Simulation summary

Formula	Symmetry	Method	Magnetic moment per atom [μ_B/atom]
CaGa2Al2	I4/mmm, #139	DFT-r2SCAN	0.00